DFT results

HSE06 predicts that the complex formed by the In vacancy and N substituting for O (VIn–NO) in cubic In2O3 (charge +1, spin 1/2, on the In site with 6 O at a mean 2.19 Å, about C1 symmetry, nucleus: In with 6 O at 2.14 to 2.25 Å, 3.0 Å from the atom with the most spin) (remark: this charge is never the stable one; rough, as it's sensitive to the k-mesh; the isotropic part lacks core polarization) has an A_iso(¹¹⁵In) of 151 MHz and a b(¹¹⁵In) (A∥ = a + 2b) of 5.98 MHz.